{"formula": "clean Mo(110) surface", "case": "surface Mo atom (bonded to 10 Mo, and to 2 C and Co of the adsorbate; 0.1 Å below the adsorbate-free surface's top heavy atom; one of 2 alike) beside the adsorbed product of the step CCTBA → CO* + C11H10Co2O5* (CCTBA dissociates at its Co-C bond), coverage 0.89 per nm²", "xc": "RPBE ΔSCF on r²SCAN+rVV10 geometries", "remark": "its lab check passed, but had no case like this; the product may have lower forms", "core-level Mo 3d5/2 binding energy (from the Fermi level, calibrated to one measured line) [eV]": 227.67, "core-level Mo 3d5/2 binding-energy shift (relative to the substrate's own line) [eV]": -0.23}
{"formula": "fluorinated monoclinic HfO2(-111) surface (18.3 F/nm²)", "case": "Mo atom (bonded to O and 4 Cl, and to F of the surface) of intact adsorbed MoOCl4, coverage 0.76 per nm²", "xc": "HSE06 ΔSCF on r²SCAN+rVV10 geometries", "remark": "its lab check passed, but had no case like this; the surface is metastable, as it has a lower form; its calibration, in a metal, may not carry over; functionals disagree widely; less sure for a transition metal in a compound", "core-level Mo 3d5/2 binding energy (from the vacuum level of the adsorbate-free surface, calibrated to one measured line) [eV]": 239.86}